| Compound | Case | Method | Remark | Result |
|---|---|---|---|---|
| an isolated pair of neutral Ne and Ni atoms | lowest electronic state found, head-on collision, by centre-of-mass energy | scalar-relativistic r2SCAN | not checked against measurements | closest-approach distance at 1000 eV 0.4084 angstrom; closest-approach distance at 3000 eV 0.2655 angstrom |
| an isolated pair of neutral H and Os atoms | lowest electronic state found, head-on collision, by centre-of-mass energy | scalar-relativistic Hartree-Fock | not checked against measurements; lacks spin-orbit coupling, which matters here | closest-approach distance at 1 eV 1.226 angstrom; closest-approach distance at 3 eV 1.136 angstrom; closest-approach distance at 10 eV 0.961 angstrom; closest-approach distance at 30 eV 0.764 angstrom; closest-approach distance at 100 eV 0.548 angstrom |
| isolated neutral Sc–La atom pair | lowest electronic state found, head-on collision, vs. center-of-mass energy | scalar-relativistic MP2 | not checked against measurements | closest-approach distance at 3000 eV 0.4292 angstrom |
| isolated neutral F–Br atom pair | lowest electronic state found, head-on collision, vs. center-of-mass energy | scalar-relativistic PBE0 | not checked against measurements | closest-approach distance at 1000 eV 0.4296 angstrom; closest-approach distance at 3000 eV 0.2806 angstrom |